Cd2Sn2AsSb3 (C2, monoclinic) by DFT (PBEsol) → ΔH_f -0.01 eV per atom
Au6CdBi (Pmm2) by DFT (PBEsol) → density of states N(E) averaged over approximately E_F ± 0.2 eV 0.241 states/eV per atom
palladium bismuth telluride (Pd6BiTe2) (I4mm, tetragonal) by PET-MAD-S 1.6 (machine-learned potential) → arithmetic mean of the Voigt and Reuss shear moduli 23.24 GPa, E_Hill 64.36 GPa, C11 117.6 GPa, C12 74.93 GPa, C13 81.30 GPa, C33 131.2 GPa
ScAgCd2 intermetallic (Fm-3m, cubic) by DFT (PBEsol) → mass density 8.198 g/cc, mean nearest-neighbour distance 2.918 Å, length of lattice vector a 6.739 Å, average distance from the Cd site to its 8 nearest neighbors 2.918 Å